Computed values

CoCu5 in Cmmm was studied in EAM (force field) (remark: without LO-TO splitting), where its top optical phonon equals 285 cm-1. In5Ga2P7 in R3m was studied in PBEsol, where its energy of formation equals -0.24 eV/atom.